Relaxed structures from a DFT study of the Si adatom on Pd-terminated Fe2P-type Pd2Si(11-20)

They can include metastable forms and reference structures, such as a clean host or a free molecule. Learned potentials proposed many of the starting structures, and made any amorphous part.

A slab (Pd136Si73), relaxed in r2SCAN with the first 88 atoms held:
209
Lattice="14.0048 -11.2088 0 14.0048 11.2088 0 0 0 24" pbc="T T F"
Pd 14.005 -9.725 6.5
Pd 3.501 -1.483 6.5
Pd 7.002 -1.483 6.5
Pd 10.504 -1.483 6.5
Pd 14.005 -1.483 6.5
Pd 17.506 -1.483 6.5
Pd 21.007 -1.483 6.5
Pd 24.508 -1.483 6.5
Pd 3.501 1.483 6.5
Pd 7.002 1.483 6.5
Pd 10.504 1.483 6.5
Pd 14.005 1.483 6.5
Pd 17.506 1.483 6.5
Pd 21.007 1.483 6.5
Pd 24.508 1.483 6.5
Pd 14.005 9.725 6.5
Si 10.504 -7.473 7.356
Si 14.005 -7.473 7.356
Si 17.506 -7.472 7.356
Si 7.002 -3.736 7.356
Si 10.504 -3.736 7.356
Si 14.005 -3.736 7.356
Si 17.506 -3.736 7.356
Si 21.007 -3.736 7.356
Si 1.751 0 7.356
Si 5.252 0 7.356
Si 8.753 0 7.356
Si 12.254 0 7.356
Si 15.755 0 7.356
Si 19.257 0 7.356
Si 22.758 0 7.356
Si 26.259 0 7.356
Si 7.002 3.736 7.356
Si 10.504 3.736 7.356
Si 14.005 3.736 7.356
Si 17.506 3.736 7.356
Si 21.007 3.736 7.356
Si 10.504 7.472 7.356
Si 14.005 7.473 7.356
Si 17.506 7.472 7.356
Pd 8.753 -5.604 8.045
Pd 12.254 -5.604 8.045
Pd 15.755 -5.604 8.045
Pd 19.257 -5.604 8.045
Pd 8.753 5.604 8.045
Pd 12.254 5.604 8.045
Pd 15.755 5.604 8.045
Pd 19.257 5.604 8.045
Pd 12.254 -9.003 8.63
Pd 15.755 -9.003 8.63
Pd 5.252 -2.206 8.63
Pd 8.753 -2.206 8.63
Pd 12.254 -2.206 8.63
Pd 15.755 -2.206 8.63
Pd 19.257 -2.206 8.63
Pd 22.758 -2.206 8.63
Pd 5.252 2.206 8.63
Pd 8.753 2.206 8.63
Pd 12.254 2.206 8.63
Pd 15.755 2.206 8.63
Pd 19.257 2.206 8.63
Pd 22.758 2.206 8.63
Pd 12.254 9.003 8.63
Pd 15.755 9.003 8.63
Pd 0 0 9.069
Pd 3.501 0 9.069
Pd 7.002 0 9.069
Pd 10.504 0 9.069
Pd 14.005 0 9.069
Pd 17.506 0 9.069
Pd 21.007 0 9.069
Pd 24.508 0 9.069
Pd 10.504 -7.088 9.736
Pd 14.005 -7.088 9.736
Pd 17.506 -7.088 9.736
Pd 7.002 -4.121 9.736
Pd 10.504 -4.121 9.736
Pd 14.005 -4.121 9.736
Pd 17.506 -4.121 9.736
Pd 21.007 -4.121 9.736
Pd 7.002 4.121 9.736
Pd 10.504 4.121 9.736
Pd 14.005 4.121 9.736
Pd 17.506 4.121 9.736
Pd 21.007 4.121 9.736
Pd 10.504 7.088 9.736
Pd 14.005 7.088 9.736
Pd 17.506 7.088 9.736
Si 14.006 -9.335 10.628
Si 8.749 -5.589 10.567
Si 12.264 -5.612 10.624
Si 15.745 -5.612 10.624
Si 19.261 -5.589 10.567
Si 3.488 -1.866 10.609
Si 6.988 -1.873 10.613
Si 14.005 -1.896 10.552
Si 21.02 -1.872 10.614
Si 24.523 -1.866 10.61
Si 3.509 1.863 10.605
Si 7.026 1.857 10.586
Si 10.45 1.87 10.604
Si 14.005 1.891 10.568
Si 17.559 1.87 10.604
Si 20.983 1.857 10.586
Si 24.5 1.863 10.605
Si 8.752 5.618 10.597
Si 12.248 5.606 10.595
Si 15.762 5.606 10.595
Si 19.258 5.617 10.597
Si 14.005 9.347 10.604
Si 10.631 -1.861 10.668
Si 17.38 -1.861 10.668
Pd 8.811 -0.198 11.28
Pd 19.199 -0.196 11.281
Pd 5.263 -0.062 11.255
Pd 22.747 -0.065 11.256
Pd 1.749 0.047 11.269
Pd 26.261 0.05 11.269
Pd 12.222 0.133 11.259
Pd 15.787 0.132 11.259
Pd 12.232 -7.884 11.808
Pd 15.778 -7.883 11.809
Pd 5.251 -3.352 11.82
Pd 12.232 -3.39 11.843
Pd 15.777 -3.389 11.842
Pd 8.821 -3.261 11.775
Pd 19.188 -3.261 11.775
Pd 22.759 -3.349 11.819
Pd 5.279 3.333 11.802
Pd 22.731 3.332 11.8
Pd 8.751 3.397 11.845
Pd 12.207 3.383 11.83
Pd 15.802 3.382 11.83
Pd 19.259 3.395 11.843
Pd 12.26 7.856 11.822
Pd 15.75 7.857 11.822
Pd 7.03 -5.572 12.278
Pd 10.454 -5.626 12.251
Pd 17.555 -5.625 12.25
Pd 20.981 -5.57 12.279
Pd 10.497 5.63 12.299
Pd 14.005 5.613 12.274
Pd 17.512 5.629 12.298
Pd 14.005 -5.67 12.379
Pd 14.004 -1.373 12.841
Pd 7.059 1.387 12.914
Pd 20.951 1.387 12.915
Pd 14.005 1.548 12.939
Pd 14.006 -9.755 13.016
Pd 6.995 -1.459 13.007
Pd 21.013 -1.459 13.008
Pd 3.494 -1.432 12.977
Pd 24.518 -1.432 12.978
Pd 3.555 1.403 12.974
Pd 10.431 1.443 12.987
Pd 17.577 1.443 12.988
Pd 24.454 1.403 12.975
Pd 14.004 9.799 12.962
Pd 10.682 -1.423 13.137
Pd 17.328 -1.422 13.137
Si 10.346 -7.5 13.889
Si 17.664 -7.5 13.889
Si 10.525 -3.799 13.9
Si 17.485 -3.797 13.9
Si 8.77 -0.068 13.908
Si 19.239 -0.066 13.909
Si 1.756 0.019 13.896
Si 5.28 -0.037 13.911
Si 22.73 -0.039 13.911
Si 26.255 0.021 13.896
Si 12.274 0.181 13.894
Si 15.735 0.18 13.894
Si 6.983 3.807 13.893
Si 10.434 3.834 13.931
Si 17.574 3.834 13.932
Si 21.027 3.806 13.893
Si 14.005 3.873 13.935
Si 14.005 7.422 13.925
Si 6.984 -3.824 13.959
Si 21.023 -3.824 13.96
Si 10.515 7.409 13.951
Si 17.497 7.408 13.951
Si 14.007 -7.36 14.109
Pd 8.777 -5.616 14.485
Pd 19.232 -5.614 14.485
Pd 8.721 5.61 14.492
Pd 19.288 5.609 14.492
Pd 12.271 5.653 14.487
Pd 15.74 5.652 14.487
Pd 11.896 -5.722 14.581
Pd 16.114 -5.721 14.582
Si 14.005 -4.667 14.623
Pd 12.197 -8.703 14.759
Pd 15.814 -8.704 14.761
Pd 12.578 -2.833 14.76
Pd 15.431 -2.832 14.761
Pd 5.237 -2.492 14.807
Pd 8.758 -2.525 14.772
Pd 19.25 -2.523 14.774
Pd 22.773 -2.493 14.805
Pd 5.356 2.368 14.816
Pd 22.654 2.367 14.817
Pd 8.699 2.491 14.802
Pd 19.31 2.491 14.801
Pd 12.222 2.572 14.768
Pd 15.787 2.572 14.768
Pd 12.266 8.748 14.79
Pd 15.745 8.747 14.788
Si 14.003 -0.832 15.316

A slab (Pd136Si73), relaxed in r2SCAN with the first 88 atoms held:
209
Lattice="14.0048 -11.2088 0 14.0048 11.2088 0 0 0 24" pbc="T T F"
Pd 14.005 -9.725 6.5
Pd 3.501 -1.483 6.5
Pd 7.002 -1.483 6.5
Pd 10.504 -1.483 6.5
Pd 14.005 -1.483 6.5
Pd 17.506 -1.483 6.5
Pd 21.007 -1.483 6.5
Pd 24.508 -1.483 6.5
Pd 3.501 1.483 6.5
Pd 7.002 1.483 6.5
Pd 10.504 1.483 6.5
Pd 14.005 1.483 6.5
Pd 17.506 1.483 6.5
Pd 21.007 1.483 6.5
Pd 24.508 1.483 6.5
Pd 14.005 9.725 6.5
Si 10.504 -7.473 7.356
Si 14.005 -7.473 7.356
Si 17.506 -7.472 7.356
Si 7.002 -3.736 7.356
Si 10.504 -3.736 7.356
Si 14.005 -3.736 7.356
Si 17.506 -3.736 7.356
Si 21.007 -3.736 7.356
Si 1.751 0 7.356
Si 5.252 0 7.356
Si 8.753 0 7.356
Si 12.254 0 7.356
Si 15.755 0 7.356
Si 19.257 0 7.356
Si 22.758 0 7.356
Si 26.259 0 7.356
Si 7.002 3.736 7.356
Si 10.504 3.736 7.356
Si 14.005 3.736 7.356
Si 17.506 3.736 7.356
Si 21.007 3.736 7.356
Si 10.504 7.472 7.356
Si 14.005 7.473 7.356
Si 17.506 7.472 7.356
Pd 8.753 -5.604 8.045
Pd 12.254 -5.604 8.045
Pd 15.755 -5.604 8.045
Pd 19.257 -5.604 8.045
Pd 8.753 5.604 8.045
Pd 12.254 5.604 8.045
Pd 15.755 5.604 8.045
Pd 19.257 5.604 8.045
Pd 12.254 -9.003 8.63
Pd 15.755 -9.003 8.63
Pd 5.252 -2.206 8.63
Pd 8.753 -2.206 8.63
Pd 12.254 -2.206 8.63
Pd 15.755 -2.206 8.63
Pd 19.257 -2.206 8.63
Pd 22.758 -2.206 8.63
Pd 5.252 2.206 8.63
Pd 8.753 2.206 8.63
Pd 12.254 2.206 8.63
Pd 15.755 2.206 8.63
Pd 19.257 2.206 8.63
Pd 22.758 2.206 8.63
Pd 12.254 9.003 8.63
Pd 15.755 9.003 8.63
Pd 0 0 9.069
Pd 3.501 0 9.069
Pd 7.002 0 9.069
Pd 10.504 0 9.069
Pd 14.005 0 9.069
Pd 17.506 0 9.069
Pd 21.007 0 9.069
Pd 24.508 0 9.069
Pd 10.504 -7.088 9.736
Pd 14.005 -7.088 9.736
Pd 17.506 -7.088 9.736
Pd 7.002 -4.121 9.736
Pd 10.504 -4.121 9.736
Pd 14.005 -4.121 9.736
Pd 17.506 -4.121 9.736
Pd 21.007 -4.121 9.736
Pd 7.002 4.121 9.736
Pd 10.504 4.121 9.736
Pd 14.005 4.121 9.736
Pd 17.506 4.121 9.736
Pd 21.007 4.121 9.736
Pd 10.504 7.088 9.736
Pd 14.005 7.088 9.736
Pd 17.506 7.088 9.736
Si 13.93 -9.341 10.606
Si 8.745 -5.614 10.6
Si 12.252 -5.589 10.594
Si 15.755 -5.623 10.597
Si 19.259 -5.589 10.594
Si 3.408 -1.87 10.622
Si 7.046 -1.869 10.624
Si 10.464 -1.879 10.617
Si 14.019 -1.88 10.616
Si 17.492 -1.879 10.616
Si 21.045 -1.879 10.617
Si 24.462 -1.869 10.626
Si 3.576 1.868 10.606
Si 7.006 1.866 10.596
Si 10.52 1.866 10.584
Si 13.976 1.856 10.587
Si 17.532 1.856 10.588
Si 20.991 1.865 10.584
Si 24.505 1.866 10.596
Si 8.761 5.595 10.6
Si 12.255 5.63 10.582
Si 15.755 5.574 10.61
Si 19.257 5.628 10.582
Si 14.1 9.337 10.622
Pd 12.237 -0.166 11.249
Pd 19.274 -0.162 11.25
Pd 5.214 -0.212 11.283
Pd 26.297 -0.215 11.283
Pd 15.756 -0.067 11.268
Pd 8.741 -0.005 11.258
Pd 22.77 -0.008 11.259
Pd 1.751 0.172 11.29
Pd 15.755 -7.948 11.736
Pd 5.236 -3.241 11.743
Pd 12.264 7.975 11.735
Pd 12.233 -7.81 11.824
Pd 8.75 -3.395 11.836
Pd 12.236 -3.353 11.823
Pd 15.756 -3.386 11.836
Pd 19.276 -3.353 11.823
Pd 22.76 -3.394 11.835
Pd 8.746 3.345 11.824
Pd 15.754 3.294 11.799
Pd 22.765 3.344 11.824
Pd 5.273 3.399 11.824
Pd 12.263 3.38 11.837
Pd 19.249 3.376 11.836
Pd 15.759 7.737 11.918
Pd 10.492 -5.604 12.283
Pd 14.008 -5.612 12.293
Pd 17.503 -5.613 12.293
Pd 7.015 5.604 12.282
Pd 10.539 5.615 12.292
Pd 13.969 5.599 12.291
Pd 17.54 5.59 12.291
Pd 20.973 5.614 12.292
Pd 6.933 1.398 12.942
Pd 10.544 1.412 12.918
Pd 13.937 1.364 12.92
Pd 17.572 1.365 12.922
Pd 20.969 1.411 12.919
Pd 24.58 1.396 12.941
Pd 13.855 -9.748 12.995
Pd 7.07 -1.459 13.027
Pd 14.009 -1.474 13.004
Pd 17.502 -1.474 13.003
Pd 24.44 -1.46 13.033
Pd 10.429 -1.443 13.007
Pd 21.081 -1.443 13.009
Pd 3.65 1.463 12.995
Pd 3.291 -1.459 13.073
Pd 14.221 9.745 13.069
Si 10.477 -7.416 13.905
Si 13.855 -7.354 13.949
Si 10.453 -3.824 13.936
Si 21.054 -3.825 13.935
Si 26.273 -0.151 13.856
Si 5.242 -0.143 13.861
Si 12.226 -0.082 13.91
Si 19.285 -0.08 13.91
Si 15.755 -0.046 13.889
Si 8.749 0.059 13.902
Si 22.762 0.059 13.903
Si 1.751 0.43 13.918
Si 13.906 3.666 13.889
Si 17.6 3.667 13.895
Si 7.029 3.792 13.906
Si 10.556 3.784 13.93
Si 20.958 3.784 13.929
Si 17.656 -7.355 13.95
Si 7.024 -3.85 13.973
Si 13.987 -3.832 13.97
Si 17.524 -3.832 13.97
Si 14.178 7.339 13.984
Si 17.378 7.348 13.951
Si 10.486 7.356 13.973
Pd 15.748 5.118 14.374
Pd 8.729 -5.674 14.484
Pd 12.208 -5.563 14.502
Pd 19.302 -5.564 14.503
Pd 15.755 -5.548 14.485
Pd 8.778 5.533 14.484
Pd 12.272 5.563 14.504
Pd 19.242 5.565 14.504
Pd 15.755 -8.497 14.663
Pd 5.191 -2.57 14.693
Pd 15.753 2.31 14.714
Pd 8.775 2.445 14.735
Pd 22.738 2.444 14.735
Pd 12.331 8.623 14.679
Pd 12.216 -2.511 14.785
Pd 15.756 -2.527 14.804
Pd 19.293 -2.51 14.786
Pd 12.215 2.353 14.834
Pd 19.296 2.357 14.832
Pd 12.173 -8.7 14.854
Pd 8.748 -2.533 14.866
Pd 22.761 -2.542 14.865
Pd 5.334 2.507 14.855
Si 15.748 9.542 14.98
Pd 15.81 7.417 15.743

A slab (Pd136Si73), relaxed in r2SCAN with the first 88 atoms held:
209
Lattice="14.0048 -11.2088 0 14.0048 11.2088 0 0 0 24" pbc="T T F"
Pd 14.005 -9.725 6.5
Pd 3.501 -1.483 6.5
Pd 7.002 -1.483 6.5
Pd 10.504 -1.483 6.5
Pd 14.005 -1.483 6.5
Pd 17.506 -1.483 6.5
Pd 21.007 -1.483 6.5
Pd 24.508 -1.483 6.5
Pd 3.501 1.483 6.5
Pd 7.002 1.483 6.5
Pd 10.504 1.483 6.5
Pd 14.005 1.483 6.5
Pd 17.506 1.483 6.5
Pd 21.007 1.483 6.5
Pd 24.508 1.483 6.5
Pd 14.005 9.725 6.5
Si 10.504 -7.473 7.356
Si 14.005 -7.473 7.356
Si 17.506 -7.472 7.356
Si 7.002 -3.736 7.356
Si 10.504 -3.736 7.356
Si 14.005 -3.736 7.356
Si 17.506 -3.736 7.356
Si 21.007 -3.736 7.356
Si 1.751 0 7.356
Si 5.252 0 7.356
Si 8.753 0 7.356
Si 12.254 0 7.356
Si 15.755 0 7.356
Si 19.257 0 7.356
Si 22.758 0 7.356
Si 26.259 0 7.356
Si 7.002 3.736 7.356
Si 10.504 3.736 7.356
Si 14.005 3.736 7.356
Si 17.506 3.736 7.356
Si 21.007 3.736 7.356
Si 10.504 7.472 7.356
Si 14.005 7.473 7.356
Si 17.506 7.472 7.356
Pd 8.753 -5.604 8.045
Pd 12.254 -5.604 8.045
Pd 15.755 -5.604 8.045
Pd 19.257 -5.604 8.045
Pd 8.753 5.604 8.045
Pd 12.254 5.604 8.045
Pd 15.755 5.604 8.045
Pd 19.257 5.604 8.045
Pd 12.254 -9.003 8.63
Pd 15.755 -9.003 8.63
Pd 5.252 -2.206 8.63
Pd 8.753 -2.206 8.63
Pd 12.254 -2.206 8.63
Pd 15.755 -2.206 8.63
Pd 19.257 -2.206 8.63
Pd 22.758 -2.206 8.63
Pd 5.252 2.206 8.63
Pd 8.753 2.206 8.63
Pd 12.254 2.206 8.63
Pd 15.755 2.206 8.63
Pd 19.257 2.206 8.63
Pd 22.758 2.206 8.63
Pd 12.254 9.003 8.63
Pd 15.755 9.003 8.63
Pd 0 0 9.069
Pd 3.501 0 9.069
Pd 7.002 0 9.069
Pd 10.504 0 9.069
Pd 14.005 0 9.069
Pd 17.506 0 9.069
Pd 21.007 0 9.069
Pd 24.508 0 9.069
Pd 10.504 -7.088 9.736
Pd 14.005 -7.088 9.736
Pd 17.506 -7.088 9.736
Pd 7.002 -4.121 9.736
Pd 10.504 -4.121 9.736
Pd 14.005 -4.121 9.736
Pd 17.506 -4.121 9.736
Pd 21.007 -4.121 9.736
Pd 7.002 4.121 9.736
Pd 10.504 4.121 9.736
Pd 14.005 4.121 9.736
Pd 17.506 4.121 9.736
Pd 21.007 4.121 9.736
Pd 10.504 7.088 9.736
Pd 14.005 7.088 9.736
Pd 17.506 7.088 9.736
Si 8.754 -5.58 10.597
Si 12.252 -5.642 10.582
Si 15.755 -5.595 10.596
Si 19.257 -5.614 10.596
Si 3.57 -1.872 10.601
Si 6.942 -1.875 10.61
Si 10.52 -1.876 10.574
Si 24.561 -1.868 10.604
Si 13.902 -1.845 10.574
Si 7.106 1.846 10.574
Si 10.487 1.876 10.575
Si 14.066 1.875 10.61
Si 17.437 1.872 10.601
Si 21.056 1.866 10.597
Si 24.456 1.868 10.603
Si 8.755 5.642 10.581
Si 12.253 5.581 10.598
Si 15.752 5.632 10.598
Si 19.26 5.577 10.598
Si 13.956 9.342 10.597
Si 14.114 -9.346 10.685
Si 20.898 -1.863 10.685
Si 17.598 -1.836 10.666
Si 3.41 1.836 10.666
Pd 8.752 -0.198 11.234
Pd 12.256 0.201 11.234
Pd 22.703 -0.245 11.29
Pd 15.765 -0.124 11.29
Pd 1.767 -0.043 11.296
Pd 19.24 0.043 11.296
Pd 5.243 0.125 11.291
Pd 26.313 0.244 11.29
Pd 15.782 -3.219 11.671
Pd 5.224 3.219 11.672
Pd 12.31 -7.965 11.775
Pd 15.728 -7.819 11.838
Pd 5.272 -3.421 11.84
Pd 12.235 -3.404 11.807
Pd 19.285 -3.39 11.838
Pd 8.734 -3.311 11.785
Pd 22.704 -3.243 11.774
Pd 12.273 3.312 11.786
Pd 19.255 3.272 11.755
Pd 8.772 3.403 11.806
Pd 15.736 3.421 11.84
Pd 22.765 3.411 11.839
Pd 12.247 7.798 11.839
Pd 15.756 7.936 11.756
Pd 10.517 -5.603 12.279
Pd 13.98 -5.558 12.274
Pd 7.028 5.558 12.273
Pd 10.489 5.602 12.28
Pd 13.995 5.62 12.293
Pd 17.506 5.605 12.285
Pd 21.018 5.588 12.294
Pd 17.506 -5.606 12.372
Pd 10.624 -1.43 12.919
Pd 13.828 -1.411 12.914
Pd 7.178 1.41 12.915
Pd 10.384 1.43 12.92
Pd 3.625 -1.465 12.975
Pd 6.939 -1.452 12.994
Pd 24.643 -1.409 12.962
Pd 21.128 1.418 12.954
Pd 24.374 1.409 12.96
Pd 14.07 1.452 12.995
Pd 17.382 1.465 12.976
Pd 13.884 9.791 12.955
Pd 14.263 -9.755 13.206
Pd 20.747 -1.453 13.207
Pd 17.596 -1.415 13.156
Pd 3.411 1.414 13.156
Si 18.148 -7.523 13.752
Si 16.859 -3.688 13.75
Si 1.781 -0.274 13.845
Si 19.227 0.275 13.846
Si 10.38 -7.406 13.918
Si 14.02 -7.367 13.918
Si 7.013 -3.823 13.94
Si 20.987 -3.842 13.917
Si 8.787 -0.177 13.897
Si 22.741 -0.162 13.884
Si 5.309 0.037 13.921
Si 15.698 -0.039 13.92
Si 12.221 0.178 13.897
Si 26.276 0.161 13.884
Si 13.996 3.824 13.94
Si 10.624 7.404 13.918
Si 10.729 -3.755 13.961
Si 13.538 -3.631 13.991
Si 7.465 3.631 13.989
Si 10.28 3.756 13.962
Si 17.448 3.849 13.959
Si 21.136 3.843 13.968
Si 13.882 7.366 13.967
Si 17.566 7.36 13.96
Pd 12.217 -5.699 14.483
Pd 8.811 -5.532 14.484
Pd 12.199 5.534 14.484
Pd 15.742 5.632 14.488
Pd 19.271 5.578 14.488
Pd 8.787 5.698 14.483
Pd 12.199 -8.682 14.688
Pd 19.826 -5.987 14.73
Pd 15.181 -5.221 14.733
Pd 8.845 -2.533 14.699
Pd 22.81 -2.528 14.687
Pd 12.164 2.535 14.699
Pd 19.285 2.573 14.674
Pd 15.729 8.637 14.676
Pd 16.14 -7.81 14.839
Pd 18.866 -3.4 14.839
Pd 5.282 -2.536 14.852
Pd 15.424 -2.275 14.882
Pd 5.582 2.274 14.881
Pd 22.755 2.426 14.89
Pd 15.727 2.538 14.853
Pd 12.258 8.775 14.888
Pd 12.154 -2.051 15.043
Pd 8.853 2.056 15.042
Si 17.504 -5.605 15.258

A slab (Pd136Si73), relaxed in r2SCAN with the first 88 atoms held:
209
Lattice="14.0048 -11.2088 0 14.0048 11.2088 0 0 0 24" pbc="T T F"
Pd 14.005 -9.725 6.5
Pd 3.501 -1.483 6.5
Pd 7.002 -1.483 6.5
Pd 10.504 -1.483 6.5
Pd 14.005 -1.483 6.5
Pd 17.506 -1.483 6.5
Pd 21.007 -1.483 6.5
Pd 24.508 -1.483 6.5
Pd 3.501 1.483 6.5
Pd 7.002 1.483 6.5
Pd 10.504 1.483 6.5
Pd 14.005 1.483 6.5
Pd 17.506 1.483 6.5
Pd 21.007 1.483 6.5
Pd 24.508 1.483 6.5
Pd 14.005 9.725 6.5
Si 10.504 -7.473 7.356
Si 14.005 -7.473 7.356
Si 17.506 -7.472 7.356
Si 7.002 -3.736 7.356
Si 10.504 -3.736 7.356
Si 14.005 -3.736 7.356
Si 17.506 -3.736 7.356
Si 21.007 -3.736 7.356
Si 1.751 0 7.356
Si 5.252 0 7.356
Si 8.753 0 7.356
Si 12.254 0 7.356
Si 15.755 0 7.356
Si 19.257 0 7.356
Si 22.758 0 7.356
Si 26.259 0 7.356
Si 7.002 3.736 7.356
Si 10.504 3.736 7.356
Si 14.005 3.736 7.356
Si 17.506 3.736 7.356
Si 21.007 3.736 7.356
Si 10.504 7.472 7.356
Si 14.005 7.473 7.356
Si 17.506 7.472 7.356
Pd 8.753 -5.604 8.045
Pd 12.254 -5.604 8.045
Pd 15.755 -5.604 8.045
Pd 19.257 -5.604 8.045
Pd 8.753 5.604 8.045
Pd 12.254 5.604 8.045
Pd 15.755 5.604 8.045
Pd 19.257 5.604 8.045
Pd 12.254 -9.003 8.63
Pd 15.755 -9.003 8.63
Pd 5.252 -2.206 8.63
Pd 8.753 -2.206 8.63
Pd 12.254 -2.206 8.63
Pd 15.755 -2.206 8.63
Pd 19.257 -2.206 8.63
Pd 22.758 -2.206 8.63
Pd 5.252 2.206 8.63
Pd 8.753 2.206 8.63
Pd 12.254 2.206 8.63
Pd 15.755 2.206 8.63
Pd 19.257 2.206 8.63
Pd 22.758 2.206 8.63
Pd 12.254 9.003 8.63
Pd 15.755 9.003 8.63
Pd 0 0 9.069
Pd 3.501 0 9.069
Pd 7.002 0 9.069
Pd 10.504 0 9.069
Pd 14.005 0 9.069
Pd 17.506 0 9.069
Pd 21.007 0 9.069
Pd 24.508 0 9.069
Pd 10.504 -7.088 9.736
Pd 14.005 -7.088 9.736
Pd 17.506 -7.088 9.736
Pd 7.002 -4.121 9.736
Pd 10.504 -4.121 9.736
Pd 14.005 -4.121 9.736
Pd 17.506 -4.121 9.736
Pd 21.007 -4.121 9.736
Pd 7.002 4.121 9.736
Pd 10.504 4.121 9.736
Pd 14.005 4.121 9.736
Pd 17.506 4.121 9.736
Pd 21.007 4.121 9.736
Pd 10.504 7.088 9.736
Pd 14.005 7.088 9.736
Pd 17.506 7.088 9.736
Si 3.458 1.882 10.547
Si 8.761 -5.604 10.602
Si 12.254 -5.611 10.565
Si 15.756 -5.564 10.595
Si 19.256 -5.623 10.598
Si 3.558 -1.88 10.589
Si 7.013 -1.865 10.587
Si 10.498 -1.86 10.583
Si 13.975 -1.853 10.597
Si 17.544 -1.855 10.593
Si 20.988 -1.868 10.592
Si 24.507 -1.868 10.607
Si 6.994 1.874 10.64
Si 10.49 1.88 10.626
Si 14.025 1.875 10.616
Si 17.491 1.875 10.614
Si 21.035 1.875 10.612
Si 24.45 1.858 10.608
Si 8.742 5.603 10.604
Si 12.252 5.592 10.597
Si 15.755 5.621 10.596
Si 19.261 5.589 10.596
Si 13.906 9.339 10.632
Si 14.157 -9.375 10.667
Pd 1.702 -0.233 11.273
Pd 15.754 0.03 11.269
Pd 22.768 -0.029 11.262
Pd 5.235 0.12 11.268
Pd 8.73 0.118 11.265
Pd 12.239 0.146 11.257
Pd 19.269 0.13 11.25
Pd 26.321 0.184 11.298
Pd 12.338 -7.977 11.731
Pd 5.282 -3.406 11.832
Pd 8.768 -3.378 11.841
Pd 19.247 -3.39 11.84
Pd 22.768 -3.354 11.83
Pd 12.226 -3.349 11.822
Pd 15.761 -3.269 11.779
Pd 5.252 3.288 11.791
Pd 8.746 3.337 11.803
Pd 19.269 3.347 11.819
Pd 12.239 3.352 11.826
Pd 15.756 3.383 11.835
Pd 22.75 3.383 11.832
Pd 12.249 7.819 11.837
Pd 15.73 7.92 11.762
Pd 15.728 -7.733 11.884
Pd 7.015 -5.614 12.289
Pd 10.551 -5.649 12.286
Pd 17.507 -5.592 12.287
Pd 13.975 -5.523 12.282
Pd 6.975 5.577 12.308
Pd 10.486 5.591 12.285
Pd 14.009 5.606 12.293
Pd 17.506 5.609 12.29
Pd 6.979 -1.412 12.923
Pd 10.504 -1.388 12.91
Pd 13.939 -1.384 12.942
Pd 17.572 -1.376 12.938
Pd 20.961 -1.425 12.935
Pd 3.294 1.432 12.888
Pd 3.606 -1.492 12.965
Pd 24.578 -1.401 12.962
Pd 21.072 1.431 12.992
Pd 10.456 1.452 13.037
Pd 14.018 1.463 12.998
Pd 17.497 1.462 12.996
Pd 24.456 1.464 12.994
Pd 14.261 -9.758 13.15
Pd 6.981 1.455 13.072
Pd 13.879 9.768 13.056
Si 13.758 -7.382 13.715
Si 7.028 -3.795 13.911
Si 10.519 -3.775 13.891
Si 20.941 -3.82 13.946
Si 17.572 -3.693 13.885
Si 22.763 -0.059 13.9
Si 8.733 -0.013 13.901
Si 15.755 0.026 13.892
Si 5.207 0.058 13.857
Si 12.232 0.065 13.914
Si 19.281 0.071 13.908
Si 26.268 0.126 13.887
Si 10.483 3.826 13.949
Si 21.073 3.811 13.938
Si 10.451 7.386 13.917
Si 10.467 -7.38 13.995
Si 17.163 -7.351 13.986
Si 13.928 -3.692 13.952
Si 1.787 -0.359 13.953
Si 6.86 3.796 13.987
Si 14.007 3.828 13.965
Si 17.524 3.823 13.959
Si 13.899 7.358 13.952
Si 17.644 7.35 13.95
Pd 15.789 -5.193 14.444
Pd 8.787 -5.553 14.481
Pd 19.194 -5.643 14.497
Pd 12.243 -5.532 14.51
Pd 8.715 5.648 14.485
Pd 12.226 5.557 14.5
Pd 15.766 5.559 14.488
Pd 19.3 5.573 14.499
Pd 22.723 -2.467 14.736
Pd 8.765 -2.434 14.749
Pd 15.758 -2.341 14.729
Pd 4.955 2.458 14.722
Pd 15.775 8.53 14.696
Pd 12.226 -8.749 14.814
Pd 5.322 -2.472 14.822
Pd 12.188 -2.373 14.811
Pd 19.279 -2.401 14.833
Pd 12.249 2.51 14.798
Pd 15.762 2.514 14.807
Pd 19.297 2.506 14.774
Pd 8.71 2.597 14.81
Pd 12.166 8.645 14.848
Pd 22.762 2.471 14.86
Si 2.456 1.573 15.209
Pd 15.213 -7.72 15.452
